We ran r²SCAN on an O atom (bonded to 1 In, 1 Ga and 1 Zn; 3.89 Å from the defect) at interstitial H (charge -1; as a hydroxyl; nearest metals Zn at 2.4 Å, In at 2.7 Å, In at 2.8 Å, Zn at 2.9 Å and In at 2.9 Å) in amorphous InGaZnO4 of low density (4.75 g/cm³) (remark: such values missed their lab check; a learned potential made the glass; metals trap two of the electrons, and in HSE06 such forms are almost never as stable as charge +1; includes a lasting rearrangement of the glass) and found that its ¹⁷O quadrupole coupling constant (C_Q) is 4.67 MHz and its EFG tensor asymmetry is 0.37.
We ran LAK on r2SCAN geometries on an O atom (bonded to 2 In and 1 Zn; to 2 In and 2 Zn without the defect; 2.60 Å from the defect) at interstitial H (charge -1; as a hydroxyl; nearest metals Zn at 2.3 Å, Zn at 2.4 Å, In at 2.5 Å, Zn at 2.8 Å and Zn at 3.1 Å) in amorphous In-Ga-Zn oxide (In:Ga:Zn = 1:1:2) (remark: such values missed their lab check; a learned potential made the glass; metals trap two of the electrons, and in HSE06 such forms are almost never as stable as charge +1; the sign means little, as η is near 1) and found that its ¹⁷O quadrupole coupling constant (C_Q) is -3.44 MHz.
We ran r²SCAN on an O atom (bonded to 3 In; 2.86 Å from the defect) at an O vacancy holding one H (charge +1; as H on metal; the missing O was bonded to 4 In; nearest metals In at 2.2 Å, In at 2.2 Å, In at 2.5 Å, In at 3.1 Å and Zn at 3.4 Å) in amorphous In-Ga-Zn oxide (In:Ga:Zn = 10:1:1) (remark: such values missed their lab check; a learned potential made the glass) and found that its ¹⁷O quadrupole coupling constant (C_Q) is 4.95 MHz and its EFG tensor asymmetry is 0.67.
When an O atom (bonded to 2 In and 2 Zn; 2.77 Å from the defect) at interstitial H (charge -1; as H on metal; nearest metals In at 1.9 Å, In at 2.2 Å, In at 2.5 Å, In at 2.6 Å and Zn at 3.2 Å) in a-InGaZnO (In:Ga:Zn = 4:1:1) is calculated with HSE06 on r2SCAN geometries (remark: such values missed their lab check; a learned potential made the glass; usually not the lowest form at this charge; includes a lasting rearrangement of the glass; the sign means little, as η is near 1), the ¹⁷O quadrupole coupling constant (C_Q) is 2.45 MHz.
We ran r²SCAN on an O atom (bonded to 2 In and 1 Zn; 3.06 Å from the defect) at an O vacancy holding one H (charge -1; as H on metal; the missing O was bonded to 3 In and 1 Zn; nearest metals Ga at 1.6 Å, In at 1.7 Å, In at 2.4 Å, Zn at 3.0 Å and In at 3.6 Å) in a-InGaZnO (In:Ga:Zn = 2:1:1) (remark: such values missed their lab check; a learned potential made the glass; metals trap two of the electrons, and in HSE06 such forms are almost never as stable as charge +1) and found that its ¹⁷O quadrupole coupling constant (C_Q) is 4.16 MHz and its EFG tensor asymmetry is 0.52.
We ran LAK on r2SCAN geometries on an O atom (bonded to 3 In; 3.26 Å from the defect) at interstitial H (charge -1; as a hydroxyl; nearest metals In at 2.7 Å, In at 2.7 Å, Ga at 2.9 Å, In at 3.0 Å and In at 3.0 Å) in indium gallium oxide (amorphous, 1 In per 1 Ga) (remark: such values missed their lab check; a learned potential made the glass; metals trap two of the electrons, and in HSE06 such forms are almost never as stable as charge +1) and found that its ¹⁷O quadrupole coupling constant (C_Q) is 4.29 MHz.
We ran HSE06 on r2SCAN geometries on an O atom (bonded to 3 In; 3.35 Å from the defect) at an O vacancy holding one H (charge -1; as H on metal; the missing O was bonded to 3 In and 1 Ga; nearest metals Ga at 1.6 Å, In at 2.3 Å, In at 2.6 Å, In at 3.0 Å and In at 3.6 Å) in amorphous In-Ga oxide (In:Ga = 3:1) (remark: such values missed their lab check; a learned potential made the glass; it may ionize in a larger cell; metals trap two of the electrons, and in HSE06 such forms are almost never as stable as charge +1) and found that its ¹⁷O quadrupole coupling constant (C_Q) is 4.14 MHz.
When an O atom (bonded to 3 In and 1 Zn; 3.04 Å from the defect) at an O vacancy (charge +2; the missing O was bonded to 1 In and 2 Zn; nearest metals In at 2.4 Å, Zn at 2.4 Å, Zn at 2.7 Å, In at 3.6 Å and In at 3.7 Å) in amorphous In-Zn oxide (In:Zn = 5:1) is calculated with HSE06 on r2SCAN geometries (remark: such values missed their lab check; a learned potential made the glass), the ¹⁷O quadrupole coupling constant (C_Q) is -1.96 MHz.
When an O atom (bonded to 2 In and 2 Zn at 1.99 to 2.23 Å) in indium zinc oxide (amorphous, 2 In per 1 Zn) (pristine structure from quench run 2) is calculated with HSE06 on r2SCAN geometries (remark: such values missed their lab check; a learned potential made the glass), the ¹⁷O quadrupole coupling constant (C_Q) is 2.06 MHz.
When an O atom (bonded to 2 In and 2 Zn at 1.95 to 2.21 Å) in amorphous In-Zn oxide (In:Zn = 1:1) (defect-free, quenched sample 1) is calculated with r2SCAN with semicore states (remark: such values missed their lab check; a learned potential made the glass), the ¹⁷O quadrupole coupling constant (C_Q) is 1.28 MHz.
When an O atom (bonded to 2 Ga and 1 Zn; to 2 Ga and 2 Zn without the defect; 3.82 Å from the defect) at an O vacancy (charge +2; the missing O was bonded to 1 In, 1 Ga and 1 Zn; nearest metals Zn at 1.7 Å, Ga at 2.0 Å, In at 2.3 Å, Ga at 2.6 Å and Ga at 2.8 Å) in a-InGaZnO (In:Ga:Zn = 1:3:2) is calculated with HSE06 on r2SCAN geometries (remark: such values missed their lab check; a learned potential made the glass), the ¹⁷O quadrupole coupling constant (C_Q) is 5.38 MHz.
We ran HSE06 on r2SCAN geometries on an O atom (bonded to 1 In and 4 Zn; 2.87 Å from the defect) at interstitial H (charge +1; as a hydroxyl; nearest metals Zn at 2.4 Å, Zn at 2.4 Å, Zn at 2.4 Å, Zn at 2.5 Å and Zn at 2.5 Å) in indium zinc oxide (amorphous, 1 In per 5 Zn) (remark: such values missed their lab check; a learned potential made the glass) and found that its ¹⁷O quadrupole coupling constant (C_Q) is -2.23 MHz.
When an O atom (bonded to 3 Ga; 2.98 Å from the defect) at an O vacancy (charge 0; the missing O was bonded to 3 Ga; nearest metals Ga at 1.6 Å, Ga at 1.6 Å, Ga at 3.0 Å, Ga at 3.1 Å and Ga at 3.8 Å) in Ga2O3 in the amorphous state is calculated with r²SCAN (remark: such values missed their lab check; a learned potential made the glass), the ¹⁷O quadrupole coupling constant (C_Q) is 6.48 MHz and the EFG tensor asymmetry is 0.19.
When an O atom (bonded to 1 In and 2 Ga; 3.94 Å from the defect) at interstitial H (charge +1; as a hydroxyl; nearest metals In at 2.5 Å, In at 2.8 Å, In at 2.9 Å, In at 3.1 Å and In at 3.1 Å) in a-InGaZnO (In:Ga:Zn = 3:1:1) is calculated with HSE06 on r2SCAN geometries (remark: such values missed their lab check; a learned potential made the glass), the ¹⁷O quadrupole coupling constant (C_Q) is 5.87 MHz.
We ran LAK on r2SCAN geometries on an O atom (bonded to 2 In and 2 Zn; to 1 In and 2 Zn without the defect; 3.60 Å from the defect) at interstitial H (charge -1; as H on metal; nearest metals Zn at 1.6 Å, Zn at 1.7 Å, Ga at 2.8 Å, Zn at 3.3 Å and Ga at 3.3 Å) in a-InGaZnO (In:Ga:Zn = 2:1:2) (remark: such values missed their lab check; a learned potential made the glass; usually not the lowest form at this charge; the sign means little, as η is near 1) and found that its ¹⁷O quadrupole coupling constant (C_Q) is 3.03 MHz.
When an O atom (bonded to 4 In at 2.11 to 2.30 Å) in a-InGaZnO (In:Ga:Zn = 3:1:2) (pristine structure from quench run 5) is calculated with r2SCAN with semicore states (remark: such values missed their lab check; a learned potential made the glass), the ¹⁷O quadrupole coupling constant (C_Q) is -2.96 MHz.
When an O atom (bonded to 3 In and 1 Zn at 2.15 to 2.17 Å) in amorphous In-Zn oxide (In:Zn = 1:3) (defect-free, quenched sample 4) is calculated with r²SCAN (remark: such values missed their lab check; a learned potential made the glass), the ¹⁷O quadrupole coupling constant (C_Q) is 1.80 MHz and the EFG tensor asymmetry is 0.61.